Computed values

| Crystal | Case | Theory | Remark | Result |
|---|---|---|---|---|
| 3-atom Zn cluster on θ-TaN(0001) with a full layer of NH in the sites of the next N | lowest-energy structure lying parallel to the surface | GGA-PBEsol | an idealized termination | shortest Zn-Zn distance within the cluster 2.67 Å; shortest distance to a surface H atom 2.51 Å; net Bader charge on the cluster 0.05 e; net Hirshfeld spin moment on the cluster 0.0 μB; adhesion energy against the free cluster frozen in this shape (positive if bound) 0.46 eV |
| 5-atom zinc cluster on the (111) surface of iridium | lowest-energy structure lying parallel to the surface | r2SCAN+rVV10 | - | shortest Zn-Zn distance within the cluster 2.63 Å; shortest distance to a surface Ir atom 2.54 Å; net Bader charge on the cluster 1.55 e; net Hirshfeld spin moment on the cluster 0.0 μB; adhesion energy against the free cluster frozen in this shape (positive if bound) 10.24 eV |
| a 2-atom Zn cluster on TiN(111), with a full layer of O in the places of the next N | lowest heaped or upright form | r2SCAN+rVV10 | an idealized termination | shortest Zn-Zn distance within the cluster 2.40 Å; shortest distance to a surface O atom 2.08 Å; net Bader charge on the cluster 1.03 e; net Hirshfeld spin moment on the cluster 0.5 μB; adhesion energy against the free cluster frozen in this shape (positive if bound) 1.32 eV |